At the r2SCAN with spin–orbit coupling level, p-type carriers in ordered Mg0.25Cd0.25Zn0.5S (I-42m) shows a Seebeck coefficient at 300 K (doping 1e+18 per cm³) of 608 μV/K, a Seebeck coefficient at 300 K (doping 1e+19 per cm³) of 412 μV/K, a Seebeck coefficient at 300 K (doping 1e+20 per cm³) of 228 μV/K and a Seebeck coefficient at 300 K (doping 1e+21 per cm³) of 86 μV/K.
According to r2SCAN+rVV10, ScCu2YTe4 (P2/m) has a vibrational free energy (50 K) of 21 meV/atom, a vibrational free energy (100 K) of 15 meV/atom, a vibrational free energy (200 K) of -11 meV/atom, a vibrational free energy (298 K) of -49 meV/atom, a vibrational free energy (600 K) of -209 meV/atom and a vibrational free energy (1000 K) of -481 meV/atom.